Calculated properties

With r2SCAN+rVV10, we obtain for an F atom (bonded to 2 W of the surface) of the adsorbed product of the step WF6 → WF5* + F* on clean W(110) (adsorbed at an areal density of 0.88/nm²) (remark: the product may have lower forms) a smallest r(F–W) to a substrate atom of 2.10 Å, a maximum F–W bond distance to the substrate of 2.13 Å and a vertical distance above the highest heavy atom of the adsorbate-free surface of 1.6 Å.